First-principles data

## Sn$_{3}$Nb (Imm2)
r²SCAN results
computed band gap including spin-orbit coupling: 0.00 eV

## RhYPO (P4/nmm)
r²SCAN results
density of states at the Fermi energy: 0.39 per eV per atom

## ZnFe$_{4}$Hf$_{5}$ (P4/mmm)
r²SCAN results
modulus of rigidity: 70.9 GPa
Young modulus: 182 GPa
Poisson's ratio ν: 0.28
crystal density: 12.3 g/cc
modulus of hydrostatic compression: 141 GPa
universal elastic anisotropy index: 0.07

## MoCa$_{3}$N$_{4}$ (Pmn2$_{1}$)
r²SCAN results
modulus of rigidity: 30.5 GPa
Young modulus: 82.0 GPa
Poisson's ratio ν: 0.35
crystal density: 3.46 g/cc
modulus of hydrostatic compression: 81.7 GPa
universal elastic anisotropy index: 2.5